β-Si3N4 (P63/m), B on Si's site next to interstitial H, charge 0 by r²SCAN (remark: such values missed their lab check) -> initial-state N 1s binding-energy shift from the perfect crystal (one atom 3.8 Å from the defect's centre) -0.08 eV, initial-state N 1s binding-energy shift from the perfect crystal (one atom 4.2 Å from the defect's centre) -0.18 eV
aluminum nitride AlN, B-O pair (BAl–ON), charge -1 by r²SCAN (remark: such values missed their lab check) -> initial-state N 1s binding-energy shift from the perfect crystal (one atom 5.2 Å from the defect's centre) -0.54 eV